Simulation summary

compound & case & theory & remark & relaxed depth of the retained H under the host's uppermost atom, negative when above [Å] & number of unrestored bonds in the slab between the remaining atoms, after relaxing \\
\hline
uncovered ($\bar{1}$11) face of HfO$_{2}$ in the monoclinic phase & one impact of a neutral 5 eV H atom, incident along the normal, on a line that passes 0.80 Å from O 1.2 Å below the top and 1.59 Å from Hf 1.2 Å below the top, slab at 0 K & r2SCAN molecular dynamics & not checked against measurements; one trajectory, not a mean & 2.8 & 0.00 \\